Calculated properties

Within r2SCAN with semicore states, an O atom (bonded to 3 In and 1 Zn at 1.99 to 2.25 Å) in a-InGaZnO4 (cooling rate 3 K/ps) (quenched structure 4, no defects) (remark: such values missed their lab check; a learned potential made the glass; the sign means little, as η is near 1) is found to have a quadrupole coupling C_Q of ¹⁷O of -2.21 MHz.